{"formula": "RbAgPbF6 (rubidium silver lead fluoride)", "sg": "P312", "xc": "r²SCAN", "enthalpy of formation [eV per atom]": -2.16}
{"formula": "A15 vanadium-gallium", "xc": "PBEsol", "enthalpy of formation [eV per atom]": -0.21}
{"formula": "MgHg2ZnTe4 (magnesium mercury zinc telluride)", "sg": "Pmm2", "xc": "r2SCAN+rVV10+SOC", "enthalpy of formation [eV per atom]": -0.46}
{"formula": "Li2PtIn intermetallic", "sg": "F-43m", "xc": "r²SCAN", "enthalpy of formation [eV per atom]": -0.63}
{"formula": "TaRh", "sg": "P4/mmm", "xc": "HSE06", "remark": "doubtful: it includes the strain energy of another functional's geometry", "enthalpy of formation [eV per atom]": -0.62}
{"formula": "Ta3In intermetallic", "sg": "Pm-3n", "xc": "HSE06", "enthalpy of formation [eV per atom]": 0.08}
{"formula": "Ba1 Ca1 Ge4 Se10", "sg": "P1", "xc": "SevenNet-l3i5 (machine-learned potential)", "enthalpy of formation [eV per atom]": -0.66}
{"formula": "rhombohedral barium bismuth oxide", "xc": "MACE-MPA-0 (machine-learned potential)", "enthalpy of formation [eV per atom]": -1.98}
{"formula": "VPt intermetallic", "sg": "Pm-3m", "xc": "PET-OMat-S (machine-learned potential)", "enthalpy of formation [eV per atom]": -0.25}
{"formula": "As2 In2 K1 O1 Rb1", "sg": "Cm", "xc": "PBEsol", "enthalpy of formation [eV per atom]": -0.74}
{"formula": "C1 Ge1 Hf3", "sg": "Cmcm", "xc": "PBEsol", "enthalpy of formation [eV per atom]": -0.85}
{"formula": "MgScPdSn intermetallic", "sg": "F-43m", "xc": "SOGGA11", "enthalpy of formation [eV per atom]": -0.68}